Computed values

Q: What does r²SCAN give for Dy3Pd3Pb3H in P-62c (non-spin-polarized)?
A: The enthalpy of formation is -0.80 eV per atom.

Task: estimate the r2SCAN+D4 result for a (0 0 1) slab of zirconium tritelluride (ZrTe3) in P21/m.
Answer: surface energy per unit area 0.15 J m-2

Q: What does r2SCANh give for La2ZnO4 in Pnma?
A: The computed bandgap is 4.09 eV.

Q: What does r²SCAN give for MoSn2 in P6222?
A: The enthalpy of formation is 0.06 eV per atom.

Q: What does r2SCAN+rVV10 give for Sc3NiSi3 in C2/m?
A: The modulus of rigidity is 79 GPa and the modulus of elasticity is 194 GPa.

As measured, Sm2Ti2O5S2 (I4/mmm) has a band gap of 2.0 eV.
Q: What does r2SCAN+rVV10 give for Sm2Ti2O5S2 in I4/mmm (remark: 4f levels left out)?
A: The computed bandgap is 1.16 eV.

Task: estimate the r2SCAN+rVV10 result for a (1 0 2) slab of BaTl2Sb in P4mm.
Answer: surface energy per unit area 0.57 J m-2

Task: estimate the HSE result for HfTe4 in P21/m.
Answer: computed direct gap Eg^dir 0.76 eV, calculated density 6.17 g/cc and E_hull (compound itself excluded from the hull) 15 meV atom⁻¹

Task: estimate the r²SCAN result for Fe2Pd3 in Cmcm.
Answer: V/N 14.2 A^3/atom

Q: What does r²SCAN give for CaCo2Ga3 in Cmcm?
A: The enthalpy of formation is -0.34 eV per atom.

Task: estimate the r²SCAN result for a (1 1 -1) slab of lanthanum stannate (La2Sn2O7) in P21/c (remark: perhaps lowered by a distortion).
Answer: surface energy per unit area 0.84 J m-2

Q: What does r2SCAN+rVV10 give for Pr2N in R-3m?
A: The V/N is 25.0 A^3/atom.

Q: What does HSE give for Cd2ZnTe2Se in Imm2?
A: The net magnetization is 0.00 μ_B/atom.

Q: What does optB86b-vdW give for the (001) surface of MgTlAs in P4/nmm?
A: The surface energy per unit area is 0.35 J m-2.

Task: estimate the the study of a defect (r2SCAN+rVV10, against HSE06's band edges, with one trapped carrier's self-interaction removed) result for O_N in Ca5Si2N6 in C2/m.
Answer: defect formation energy at mid-gap under the most favorable growth conditions 0.62 eV

Task: estimate the r²SCAN result for Th3Ni4Ge4 in Immm.
Answer: average energy of a set of vacancies 2.06 eV

Q: What does r²SCAN give for pyrochlore yttrium iridate?
A: The compression modulus is 218 GPa.

Q: What does a search for surface states (r2SCAN+rVV10) give for strontium zirconium selenide (SrZrSe3) in Pnma?
A: The computed intrusion of empty surface bands into the bulk gap is 0.00 eV, the computed band gap narrowing due to occupied surface states is 0.00 eV and the computed energy range of the band gap covered by surface states is 0.00 eV.

Q: What does derived from HSE06, and from the study of self-trapping (r2SCAN+rVV10, with the carrier's self-interaction removed), with any spin-orbit correction give for Ca2PbO4 in Pbam?
A: The computed Eg (incl. any SOC shift) − STH level depth is 2.14 eV.

Task: estimate the r²SCAN result for a (10-11) slab of La2Al7 in P-3m1.
Answer: work function φ 4.11 eV

Task: estimate the r2SCAN+rVV10 result for GeO in P212121.
Answer: elongation of the equilibrium crystal habit 1.194, Wulff shape flatness 1.08, proportion of the equilibrium particle surface occupied by the dominant facet type 32 %, Wulff-averaged surface energy 0.50 J m-2, E_f of a 5 nm nanoparticle -1.155 eV per atom and ECS sphericity 0.93

Q: What does r²SCAN give for Ca12CrV7O32 in P1 (remark: the magnetic order is undecided)?
A: The maximum atomic magnetic moment μ_max is 0.73 Bohr magnetons, the spontaneous magnetization is 0.02 T and the min(E_non-FM) − EFM is 0.0 meV per magnetic atom.

Task: estimate the B3LYP result for Ga3Al8BiP12 in P1.
Answer: net magnetization 0.00 μ_B/atom

Q: What does r²SCAN give for Ni2InGe in Pbcm?
A: The calculated density is 8.36 g/cc, the E_hull (compound itself excluded from the hull) is 48 meV atom⁻¹, the cohesive energy Ec is 4.10 eV per atom and the DOS at the Fermi level is 0.42 per eV per atom.

Q: What does HSE give for Cs24Cr7WO28 in P1?
A: The enthalpy of formation is -1.69 eV per atom.

Task: estimate the r2SCAN+rVV10 result for BaCu2Se2 in Pnma.
Answer: calculated density 6.57 g/cc, E_hull (compound itself excluded from the hull) -6 meV atom⁻¹ and cohesive energy Ec 4.23 eV per atom

Task: estimate the r2SCAN+U result for nickel antimonate (NiSb2O6) in P42/mnm.
Answer: compression modulus 202 GPa

Task: estimate the r2SCAN+rVV10 result for Rb2SiTe5 in I4/mcm.
Answer: V/N 35.7 A^3/atom

Task: estimate the r²SCAN result for HfNb4C4 in I4/m.
Answer: net magnetization 0.00 μ_B/atom

Q: What does r²SCAN give for Zr6CN5 in C2/m?
A: The ΔE_F* (r2SCAN) is -2.506 eV.

Task: estimate the the study of a defect in HSE06 (with r2SCAN's lattice and size correction) result for interstitial Li in WO3 in P21/c.
Answer: donor ionisation energy EC − ED calculated with HSE06 0.29 eV and ionisation energy of the defect's deepest level with respect to the nearer band edge (HSE06) 0.29 eV

Q: What does the study of a defect (r2SCAN, against HSE06's band edges) give for As_S in zinc-blende magnesium sulphide?
A: The defect formation energy at mid-gap under the most favorable growth conditions is 1.67 eV.